First-principles data

compound  symmetry  case  method  remark  result  experiment
intermetallic RuNiAl₃  I4mm, No. 107  neutral Ru_Ni, 25 atoms per supercell  r2SCAN  -  near-Fermi-level density of states (DOS, window half-width ≈ 0.4 eV) 0.290 states/eV per atom  -
D88 pentavanadium trisilicide  -  Mo_V (8-fold site), 1/20 substitution  PBE  -  near-Fermi-level density of states (DOS, window half-width ≈ 0.4 eV) 0.970 states/eV per atom; electron spin polarization in an energy window around EF 0.62 %; maximum spin magnetic moment on a single atom 0.111 Bohr magnetons  -
YLuCl6  -  S substituting for Cl in a sheet, 1 in 24  RPBE  -  net spin magnetic moment per cell 1 Bohr magnetons; maximum spin magnetic moment on a single atom 0.902 Bohr magnetons  -
Cd₃HgS₂Se₂  Pm, No. 6  -  PBE  -  lattice constant a 7.028 Å; lattice parameter b 4.305 Å; c-axis length 7.450 Å  -
Be₂BrN₂Y(11-20) surface  P-6m2, No. 187  thickness t = 7.8 Å  PBE  doubtful: the cells may differ in a second way, such as a distortion that only some of them made, so their differences needn't come from the stated change  theoretical lowest direct band-gap energy E_dir 0.971 eV  -
yttrium scandium indium nitride YSc₂InN₄  Pmmm, No. 47  C_N (next to 2 In, 2 Sc and 2 Y), 1/16 substitution  PBEsol  doubtful: the moment doesn't fit the electron count, so bands are partly filled on this k-mesh  theoretical gap between the highest occupied and lowest unoccupied levels 0.000 eV; theoretical largest spacing between adjacent energy levels near the Fermi level 0.201 eV  -
zinc-blende Si₀.₅Ge₀.₅  -  -  GFN1-xTB (tight binding)  -  K0 76 GPa  -
intermetallic CuNi₃Sn₂  Immm, No. 71  -  MACE-MPA-0 (machine-learned potential)  -  V/N 14.9 Å³ per atom  -
cubic CsPbCl3  Pm-3m  -  r2SCAN+D3(BJ)  doubtful: it includes the strain energy of another functional's geometry  E_form -1.79 eV per atom  -
Al₂S₃ (aluminum sulfide)  R-3c, No. 167  -  PBEsol  -  lattice constant a 6.024 Å; c-axis length 16.30 Å; density ρ 2.919 g cm⁻³; average nearest-neighbor distance 2.371 Å; average distance from Al to its 6 nearest neighbors 2.408 Å  density 2.36 g/cm³ (γ)
BrCl₅CsRbTl₂  Imm2, No. 44  -  PBEsol  -  direction-averaged hole mass mh (harmonic mean) 0.556 m₀  -
RuCoAl2  P21  -  MACE-MPA-0 (machine-learned potential)  -  V/N 13.2 Å³ per atom  -